Calculated properties

1. Zr6CuBi2 (space group P-62m): PBEsol phonon-limited electrical resistivity at 300 K in the lowest-resistivity direction 32.47 μΩ cm, ρ_max/ρ_min over crystal directions 4.11, electron-phonon resistivity at 77 K in the Ziman approximation 11.16 μΩ cm, phonon-limited TCR at 300 K 0.36 % per K, τ_Drude(300 K) 9.9 fs, unscreened plasma energy ħω_p calculated with the PBEsol functional 2.75 eV
2. LiIr (space group R3m): r2SCAN phonon-limited electrical resistivity at 300 K in the lowest-resistivity direction 6.58 μΩ cm, ρ_max/ρ_min over crystal directions 694.85, electrical resistivity due to phonon scattering at 77 K, calculated with Ziman's formula and the r2SCAN functional 1.70 μΩ cm, r2SCAN relative temperature coefficient of the electron-phonon resistivity, d(ln ρ)/dT, at 300 K 0.355 % per K, Drude relaxation time at 300 K (r2SCAN) 9.8 fs, r2SCAN plasma frequency 7.13 eV
3. MoGeSi (space group P4/nmm): PBEsol phonon-limited electrical resistivity at 300 K in the lowest-resistivity direction 11.45 μΩ cm, ρ_max/ρ_min over crystal directions 1.47, electron-phonon resistivity at 77 K in the Ziman approximation 1.44 μΩ cm, phonon-limited TCR at 300 K 0.402 % per K, τ_Drude(300 K) 50.1 fs, unscreened plasma energy ħω_p calculated with the PBEsol functional 2.59 eV
4. ZrNiIr2 (space group P4/mmm): PBEsol phonon-limited electrical resistivity at 300 K in the lowest-resistivity direction 11.29 μΩ cm, ρ_max/ρ_min over crystal directions 1.32, electron-phonon resistivity at 77 K in the Ziman approximation 1.91 μΩ cm, phonon-limited TCR at 300 K 0.36 % per K, τ_Drude(300 K) 13.6 fs, unscreened plasma energy ħω_p calculated with the PBEsol functional 5.41 eV